formula	case	functional	remark	mean energy of the second-lowest Sb p level in the conduction band (above the valence band edge) [eV]	bottom of the second-lowest Sb p level in the conduction band (above the valence band edge) [eV]	top of the second-lowest Sb p level in the conduction band (above the valence band edge) [eV]	filling of the second-lowest Sb p level in the conduction band [%]	share on Sb of the second-lowest Sb p level in the conduction band [%]
MgZnO2:Sb (space group Pmc2₁) with Sb substituting 6.25% of Mg, [Sb_Mg] = 1.3×10²¹ cm⁻³	ordered alloy host, neutral dopants in a periodic supercell, lattice fixed at undoped r2SCAN values, C_s site, without spin-orbit coupling	TASK on r2SCAN geometries	not checked against measurements; another form is close in energy, and other methods may prefer it	5.94	5.34	6.35	0.0	31